Computed values

Q: What does r2SCAN give for Au$_4$CsLa (No. 125)?
A: The volume is 28.4 Å³ per atom.

Q: What does r2SCAN+rVV10 give for Ag$_3$ScTe$_5$Zr (No. 62)?
A: The volume is 26.2 Å³ per atom.

Task: estimate the PBEsol result for Mo2Re2H3 (Pbam).
Answer: volume 9.3 Å³ per atom

Task: estimate the r2SCAN result for Bi$_2$Ni$_2$S$_5$ (No. 12).
Answer: volume 20.4 Å³ per atom

Q: What does r2SCAN give for MnPd$_5$Pt$_3$ (No. 157)?
A: The volume is 15.0 Å³ per atom.

Q: What does r2SCAN+rVV10 give for AlO$_6$SnTa (No. 113)?
A: The volume is 10.8 Å³ per atom.

Q: What does r2SCAN give for C$_2$Nb$_7$ (No. 36)?
A: The volume is 15.6 Å³ per atom.

Q: What does r2SCAN give for double perovskite Cl$_6$Cs$_2$InSb?
A: The volume is 35.0 Å³ per atom.

Task: estimate the r2SCAN+rVV10 result for Ag$_3$GaO$_5$Sn (No. 13).
Answer: volume 13.2 Å³ per atom

Q: What does r2SCAN give for Ni$_2$ScSi$_2$ (No. 139)?
A: The volume is 13.7 Å³ per atom.

Task: estimate the r2SCAN+rVV10 result for CuS$_4$SbTi (No. 156).
Answer: volume 19.8 Å³ per atom

Task: estimate the r2SCAN+rVV10 result for Nb$_8$NiSi$_2$Te$_8$ (No. 23).
Answer: volume 24.4 Å³ per atom

Q: What does r2SCAN give for Ge$_3$N$_4$ (No. 62)?
A: The volume is 11.8 Å³ per atom.

Task: estimate the r2SCAN+rVV10 result for Mg$_2$Se$_5$W (No. 2).
Answer: volume 22.4 Å³ per atom

Task: estimate the r2SCAN+rVV10 result for Co$_2$La$_2$S$_5$ (No. 62).
Answer: volume 19.7 Å³ per atom

Q: What does r2SCAN give for TaVGe2 (Pm)?
A: The volume is 16.7 Å³ per atom.